Simulation summary

Compound  System  Theory  Deformation energy of the substrate [eV]  Energy cost of distorting the adsorbate from its free geometry to its adsorbed geometry [eV]  Interaction energy between the deformed adsorbate and the deformed surface [eV]  E_ads,nl (nonlocal dispersion part of the adsorption energy) [eV]
RuCp2 adsorbed on InP(100)-(2×2), ending in P dimers with one H each  coverage 0.72 per nm², intact  r²SCAN+rVV10  0.00  0.01  -0.66  -0.47